Formula & Space group & System & Functional & Seebeck coefficient at 900 K (doping 1e+18 per cm³) [μV/K] & Seebeck coefficient at 900 K (doping 1e+19 per cm³) [μV/K] & Seebeck coefficient at 900 K (doping 1e+20 per cm³) [μV/K] & Seebeck coefficient at 900 K (doping 1e+21 per cm³) [μV/K] \\
\hline
O1-NiO2 & P-3m1 & electrons & HSE06 + SOC & -789 & -591 & -394 & -207 \\
CaBi6O4(PO4)4 & P-1, no. 2 & electrons & HSE06 + SOC & -745 & -546 & -348 & -146 \\